Computed values

Task: estimate the PET-OMAD-S (machine-learned potential) result for MgCu2SiS4 (I-42m).
Answer: lowest optical phonon at the zone centre (negative if imaginary) 84.88 cm⁻¹

Task: estimate the PET-OMat-S (machine-learned potential) result for TaIr4Al5 (P4/mmm).
Answer: lowest optical phonon at the zone centre (negative if imaginary) 59.01 cm⁻¹

Q: What does DFT (PBEsol) give for MgPd3Au3 (P63/m)?
A: The lowest optical phonon at the zone centre (negative if imaginary) is 65.39 cm⁻¹.

Task: estimate the DFT (PBEsol) result for Sr2Cu6As5 (I4/mmm).
Answer: lowest optical phonon at the zone centre (negative if imaginary) -47.55 cm⁻¹

Q: What does MACE-MPA-0 (machine-learned potential) give for GaAlBAs3 (Imm2)?
A: The lowest optical phonon at the zone centre (negative if imaginary) is 75.26 cm⁻¹.

Q: What does PET-OMat-S (machine-learned potential) give for Mg2Sc2Co (I4/mmm)?
A: The lowest optical phonon at the zone centre (negative if imaginary) is 112.2 cm⁻¹.

Task: estimate the DFT (PBEsol) result for RaCrS2 (P4/nmm).
Answer: lowest optical phonon at the zone centre (negative if imaginary) 42.39 cm⁻¹

Task: estimate the PET-OMat-S (machine-learned potential) result for Ti5WGe2Si2 (Cmmm).
Answer: lowest optical phonon at the zone centre (negative if imaginary) -66.87 cm⁻¹